Formula & Space group & Functional & μ$_n$ from AMSET at 300 K and 10¹⁹ electrons/cm³ [cm2/V·s] & Polar optical phonon scattering rate of electrons in the pure crystal at 300 K [per ps] & Relative contribution of polar optical phonons to electron scattering in the pure crystal at 300 K [%] \\
\hline
RbCuPdSe$_5$ & P2$_1$/m, No. 11 & AMSET (r2SCAN's bands fitted to HSE06's, with spin-orbit coupling) & 19 & 122.3 & 99 \\
Ba$_2$AsI & R-3m, No. 166 & AMSET (r2SCAN's bands fitted to HSE06's, with spin-orbit coupling) & 61 & 167.6 & 98 \\